Within r2SCAN+D3(BJ)-ATM+SOC, the (010) facet of La₆GeTe₃S₂ (C2/m) (6.4 Å thin film) is found to have a N(E) within ~0.2 eV of EF of 0.461 states/eV per atom.
Within MS-PBEl, YSc₂N₃ (P4/nmm) (remark: doubtful: it includes the strain energy of another functional's geometry) is found to have an E_f of -1.78 eV atom⁻¹.
Within r2SCAN, Hf incorporated on the Ta sublattice in TaRuPd₂ (P4/mmm) (1 out of 8) is found to have a N(E) within ~0.4 eV of EF of 0.658 states/eV per atom.
Ga₂BAs₂Sb (Imm2) was studied in DD-PBE0, where its calculated band gap equals 1.05 eV.
P incorporated on the S sublattice in Cu₂ZnSnSSe₃ (P1) (1 out of 4) was studied in HSE06 (remark: doubtful: it includes the strain energy of another functional's geometry), where its substitution energy equals 1.69 eV.
Within BEEF-vdW, the (001) facet of TiTaSb (I4/mmm) (7.1 Å thin film) is found to have a N(E) within ~0.2 eV of EF of 0.737 states/eV per atom.
Within r2SCAN+rVV10+SOC, Zn substituting for Ga (site 5 of 8) in Ga8P2As5Sb (Pm) (1 in 16) (remark: doubtful: it includes the strain energy of another functional's geometry) is found to have a substitution energy of 0.54 eV.
Ti₁₇Sn (P6/mmm) (closely spaced impurity pair) was studied in SevenNet-l3i5 (machine-learned potential), where its E(pair) − E(isolated defects) equals 0.584 eV.
Within PET-OMat-S+D3(BJ) (machine-learned potential), MgCd₃Ti₄N₈ (P1) is found to have a G_VRH of 46.50 GPa, a Young's modulus E in the Hill approximation of 125.9 GPa, a highest Γ-point phonon frequency of the simulation cell of 783.0 cm^-1, a ν_VRH of 0.353, a longitudinal sound velocity vl (polycrystalline) of 6.335 km/s and a vt (polycrystal) of 3.015 km/s.
Within HSE06, the (101) surface of Cs2TeCl4I2 (I4/mmm) (6.3 Å film) is found to have a calculated band gap of 3.01 eV.
A (0001) film of Rh2Ni3 (about 10 Å thick ({111} on the underlying cubic axes), with Cu for the outermost Ni) was studied in HISS, where its N(E) within ~0.2 eV of EF equals 0.321 states/eV per atom, its DOS spin polarization near EF equals -5.70 % and its maximum atom-resolved spin moment equals 1.304 μ_B.
Within r2SCAN, HgSb₂SeSCl₂ (Cm) is found to have a me* of 0.23 mₑ.